Calculated properties

| Crystal | Symmetry | System | Method | Remark | Result |
|---|---|---|---|---|---|
| Cu1 Mg2 Ru1 | P4/mmm | - | r²SCAN-L | - | volume 15 Å³/atom |
| Ge2 Ir2 U1 | I4/mmm | +1% biaxial strain parallel to (001) | optB86b-vdW | not the ground state | magnetic moment 0.4 μB/atom |
| Mn2 Si1 V1 | P4/mmm | - | PBEsol+SOC | - | magnetic moment 0.2 μB/atom |
| Al1 As3 In4 P2 | R3m | - | DFT-r2SCAN | - | volume 26 Å³/atom |